When Cu3Ge (I4/mmm) is calculated with HSE06 hybrid DFT, the electronic density of states near the Fermi level (within about 0.2 eV) is 0.198 states/eV per atom and the ⟨vF⟩ is 10.75 10⁵ m/s.
When Ga3Te2Se2 (C2/m) is calculated with r2SCAN meta-GGA, the electronic density of states near the Fermi level (within about 0.2 eV) is 0.214 states/eV per atom, the modulus of rigidity (Hill average) is 22.05 GPa, the polycrystalline Young's modulus (Hill) is 56.93 GPa, the Poisson's ratio (Voigt–Reuss–Hill average) is 0.291, the polycrystalline longitudinal sound velocity is 3.504 km s⁻¹ and the speed of sound (shear waves, polycrystal) is 1.902 km s⁻¹.
When NiCo3B2 (Fmm2) is calculated with DFT-LDA, the electronic density of states near the Fermi level (within about 0.2 eV) is 1.274 states/eV per atom, the spin polarisation in the vicinity of the Fermi level is -48.34 % and the largest local spin magnetic moment μ_spin is 0.707 μB.
When Au4HfScSi2 (Amm2) ((001) biaxial strain, ε = -2.4%) is calculated with GGA-PBEsol, the electronic density of states near the Fermi level (within about 0.2 eV) is 0.283 states/eV per atom, the energy difference ΔE with respect to the unstrained lattice is 16.46 meV/atom and the average in-plane stress (tensile positive) is -6.459 GPa.
When PdCo3Mn (Imm2) ((010) biaxial strain, ε = -2.4%) is calculated with r2SCAN meta-GGA, the electronic density of states near the Fermi level (within about 0.2 eV) is 0.764 states/eV per atom, the spin polarisation in the vicinity of the Fermi level is -57.00 % and the largest local spin magnetic moment μ_spin is 3.246 μB.
We ran GGA-PBEsol on Bi2K2RbCs3 (P3m1) and found that its electronic density of states near the Fermi level (within about 0.2 eV) is 0.555 states/eV per atom.
We ran SCAN on CoRhV2 (P4/mmm) and found that its electronic density of states near the Fermi level (within about 0.2 eV) is 1.123 states/eV per atom and its ⟨vF⟩ is 3.305 10⁵ m/s.
When NiHfGe2 (Pmn2_1) ((100) biaxial strain, ε = +1.5%) is calculated with GGA-PBEsol, the electronic density of states near the Fermi level (within about 0.2 eV) is 0.396 states/eV per atom, the energy difference ΔE with respect to the unstrained lattice is 3.847 meV/atom and the average in-plane stress (tensile positive) is 2.608 GPa.
We ran r2SCAN meta-GGA on anti-CdI2-type Ti2O (P-3m1) (-1% uniaxial strain along [1-100]) and found that its electronic density of states near the Fermi level (within about 0.2 eV) is 0.326 states/eV per atom, its ⟨vF⟩ is 4.207 10⁵ m/s, its energy difference ΔE with respect to the unstrained lattice is 1.261 meV/atom and its σ (uniaxial, tension positive) is -2.976 GPa.
We ran GGA-PBEsol on Ni7Cr (P4/mmm) and found that its electronic density of states near the Fermi level (within about 0.2 eV) is 1.462 states/eV per atom and its spin polarisation in the vicinity of the Fermi level is -27.72 %.
When GaIn2Zr3 (P4/mmm) (uniaxial strain ε = -2.25% along [100]) is calculated with r2SCAN meta-GGA, the electronic density of states near the Fermi level (within about 0.2 eV) is 0.640 states/eV per atom, the energy difference ΔE with respect to the unstrained lattice is 5.251 meV/atom and the σ (uniaxial, tension positive) is -3.376 GPa.
We ran DFT-LDA on Cr2Ni2AgAu3 (Fmmm) (on the lattice of Cr2Pd2AgAu3) and found that its electronic density of states near the Fermi level (within about 0.2 eV) is 0.814 states/eV per atom, its spin polarisation in the vicinity of the Fermi level is 74.96 % and its largest local spin magnetic moment μ_spin is 3.532 μB.
We ran rMS-RPBEl on GaFeY (P4/nmm) (+2% biaxial strain in (110), no Poisson relaxation) and found that its electronic density of states near the Fermi level (within about 0.2 eV) is 0.599 states/eV per atom, its energy difference ΔE with respect to the unstrained lattice is 9.077 meV/atom and its average in-plane stress (tensile positive) is 3.874 GPa.
When GaAgU (P6_3/mmc) is calculated with GGA-PBEsol, the electronic density of states near the Fermi level (within about 0.2 eV) is 1.380 states/eV per atom, the spin polarisation in the vicinity of the Fermi level is 50.03 %, the modulus of rigidity (Hill average) is 60.63 GPa, the polycrystalline Young's modulus (Hill) is 154.1 GPa, the elastic tensor component C11 is 196.6 GPa and the elastic tensor component C12 is 89.67 GPa.
We ran GGA-PBEsol on Nb6GaSn (Pm-3) and found that its electronic density of states near the Fermi level (within about 0.2 eV) is 1.486 states/eV per atom.
We ran GGA-PBEsol on RhCoAs2 (P2_1/m) and found that its electronic density of states near the Fermi level (within about 0.2 eV) is 0.604 states/eV per atom, its modulus of rigidity (Hill average) is 76.89 GPa, its polycrystalline Young's modulus (Hill) is 202.1 GPa, its Poisson's ratio (Voigt–Reuss–Hill average) is 0.314, its polycrystalline longitudinal sound velocity is 5.560 km s⁻¹ and its speed of sound (shear waves, polycrystal) is 2.894 km s⁻¹.